Computed values

hexagonal ordered Hf0.5Ti0.5As0.5P0.5 [P6_3mc, No. 186]; GGA-PBEsol; DOS within ~0.4 eV of EF: 0.327 states/eV per atom
A15 V3Ge, substitutional Be impurity at the Ge site, 1 in 8; r²SCAN; DOS within ~0.4 eV of EF: 1.230 states/eV per atom